Simulation summary

crystal; case; method; remark; minimum segregation energy over all sites, referenced to an interstitial site in bulk WSi2 (negative = attractive) [eV]
interstitial O atom at the 3C-SiC(111)/tetragonal WSi2(110) coincidence interface with Si termination on the SiC side; Γ = 1/0.71 atoms/nm², 4:9 interface supercell, twisted by 0.2°, SiC lattice strained -1.7% and -2.5%; r2SCAN meta-GGA; "not checked against measurements; an idealized interface, with no sites tried inside the SiC"; -4.81
interstitial oxygen at the (112)/[1-10] symmetric tilt boundary in WSi2 (C11b structure); solute coverage of one atom per 0.82 nm²; DFT (PBEsol); not checked against measurements; -1.86